First-principles data

formula & system & functional & ½ΔP on switching, c-axis component [μC/cm2] & average anion displacement during polarization switching, measured against the cations [Å] & path-averaged Z* per anion [e] \\
\hline
Gd-doped wurtzite GaN with Gd on 8.33% of cation sites & zero stress, one Ga$_{44}$Gd$_4$N$_{48}$ SQS supercell, coherent switching path through the planar layered-hexagonal structure & r2SCAN+rVV10 & 127.2 & 1.261 & -2.98 \\